Formula; Symmetry; System; Method; Result
Y₂ScSi₂; P4/mbm; -; DFT-r2SCAN; "electrons per atom (filled shells, Y 4d) 2.2; band centre from the Fermi level (filled shells, Y 4d) -2.03 eV; electrons per atom (filled shells, Sc 3d) 1.6; band centre from the Fermi level (filled shells, Sc 3d) -1.43 eV; electrons per atom (filled shells, Si 3p) 3.2; band centre from the Fermi level (filled shells, Si 3p) -2.55 eV"
La₂Ir₄SnAs₃; P4̄m2; -; DFT-r2SCAN; "elastic constant (C11) 204 GPa; elastic constant (C12) 118 GPa; elastic constant (C13) 138 GPa; elastic constant (C33) 217 GPa; elastic constant (C44) 65.9 GPa; elastic constant (C66) 70.9 GPa"
ZrCu7Ga5; Imm2; -; DFT-r2SCAN; "shear modulus 74.7 GPa; Young's modulus 190 GPa; Poisson ratio 0.27; density 8.31 g/cm³; hydrostatic bulk modulus 137 GPa; universal anisotropy index 0.12"
Pd₁₄CuSi; Amm2; -; DFT-r2SCAN; resistivity times mean free path along worst axis 18.6 ×10⁻¹⁶ Ω m²
NdZn; Pm-3m; -; DFT-r2SCAN; "mean Bader basin volume (Nd) 23.4 Å³; mean Bader basin volume (Zn) 26.0 Å³"
Tl₂Cu₃CrF₁₂; C2/m; -; r²SCAN+U; "sizes of spin moments (with spin-orbit coupling, Cr) 2.33 μB; net spin moment (with spin-orbit coupling) 1.00 μB per formula unit"
Rb₄P₂₁I; Cmcm; -; r²SCAN+rVV10; "electrons per atom (filled shells, Rb 4p) 6.0; band centre from the valence band top (filled shells, Rb 4p) -10.92 eV; electrons per atom (filled shells, P 3p) 3.4; electrons per atom (filled shells, I 5p) 5.7; band centre from the valence band top (filled shells, I 5p) -1.81 eV"
Ba₂Sr₅Au₄; C2/m; -; DFT-r2SCAN; "plasma frequency 2.10 eV; rms Fermi velocity 3.38 ×10⁵ m/s; resistivity times mean free path 40.8 ×10⁻¹⁶ Ω m²; lowest plasma frequency 1.99 eV; highest plasma frequency 2.28 eV; resistivity times mean free path along best axis 35.2 ×10⁻¹⁶ Ω m²"
Ba₂InGeTe₅; Cmc2₁; -; r²SCAN+rVV10; "electrons per atom (filled shells, Ba 5p) 6.0; band centre from the Fermi level (filled shells, Ba 5p) -12.99 eV; electrons per atom (filled shells, In 5s) 1.1; band centre from the Fermi level (filled shells, In 5s) -5.88 eV; electrons per atom (filled shells, In 5p) 1.8; electrons per atom (filled shells, Ge 4s) 1.8"
C18H24Br4I2S8; C2/m; -; r²SCAN+rVV10 shifted to the HSE06 gap; "calculated onset above band gap 0.12 eV; onset of direct absorption at 10 per μm 1.05 eV; direct absorption at 589 nm 0.014 per μm; efficiency of an ideal solar cell 0.5 μm thick by direct absorption 11.7 %"
Sr₂Zn₂Sb₂O; P6₃/mmc; -; GW (G0W0@r²SCAN); calculated band gap 1.34 eV
Mg₃Ge₂; P4₃2₁2; -; DFT-r2SCAN; "plasma frequency 3.04 eV; rms Fermi velocity 5.23 ×10⁵ m/s; resistivity times mean free path 30.8 ×10⁻¹⁶ Ω m²; lowest plasma frequency 2.97 eV; highest plasma frequency 3.07 eV; resistivity times mean free path along best axis 29.4 ×10⁻¹⁶ Ω m²"
SrAg₂InSe₄; I4̄2m; -; r²SCAN+rVV10; "field gradient Vzz (Ag) 11.3 ×10²¹ V/m²; field gradient's asymmetry (Ag) 0.00; field gradient Vzz (Sr) -2.78 ×10²¹ V/m²; field gradient's asymmetry (Sr) 0.00; quadrupole coupling size (Sr) 20.5 MHz; highest NQR line (Sr) 3.42 MHz"
Ta₂CoRhGe₂; Pm; -; DFT-r2SCAN; "energy above hull 19 meV/atom; cohesive energy 6.17 eV/atom; density 11.36 g/cm³; formation energy with spin-orbit coupling -0.524 eV/atom"
BaAg₂GaSe₄; I222; -; r²SCAN+rVV10; "elastic constant (C11) 102 GPa; elastic constant (C12) 52.0 GPa; elastic constant (C13) 31.3 GPa; elastic constant (C22) 81.6 GPa; elastic constant (C23) 28.0 GPa; elastic constant (C33) 58.5 GPa"
La8CoRhPt2; P2/m; -; DFT-r2SCAN; volume 32.4 Å³ per atom
La₂IrPdC; P4/mmm; -; DFT-r2SCAN; states at Fermi level with spin-orbit coupling 0.40 per eV per atom
SrPd₂Sb; Pnma; -; DFT-r2SCAN; "plasma frequency 2.53 eV; rms Fermi velocity 4.09 ×10⁵ m/s; resistivity times mean free path 34.1 ×10⁻¹⁶ Ω m²; lowest plasma frequency 2.07 eV; highest plasma frequency 3.12 eV; resistivity times mean free path along best axis 24.6 ×10⁻¹⁶ Ω m²"
Li2PaTiS4; P2/m; -; DFT-HSE06; calculated least direct gap 0.88 eV
SrZnSb2; I4/mmm; -; r²SCAN+rVV10; "mean Bader basin volume (Sr) 20.1 Å³; mean Bader basin volume (Zn) 16.8 Å³; mean Bader basin volume (Sb) 36.4 Å³"
TiNi₆Cu; P4/mmm; -; DFT-r2SCAN; "magnetisation 0.25 T; spin polarisation at Fermi level -61 %"
Ti₂Zn₂Al; Cmmm; -; DFT-r2SCAN; "interband ε2 (0.5 eV) 55; interband ε2 (0.75 eV) 41; interband ε2 (1 eV) 35; interband ε2 (1.25 eV) 31; interband ε2 (1.5 eV) 26; interband ε2 (2 eV) 19"
VFeIrAl; F4̄3m; Mössbauer signal from 193Ir nuclei; DFT-r2SCAN; isomer shift against Ir metal (Ir) 1.26 mm/s
Cs₃SnGe₂Br₉; P3̄m1; -; r²SCAN+rVV10; "mean Bader basin volume (Cs) 40.5 Å³; mean Bader basin volume (Sn) 21.5 Å³; mean Bader basin volume (Ge) 16.9 Å³; mean Bader basin volume (Br) 38.3 Å³"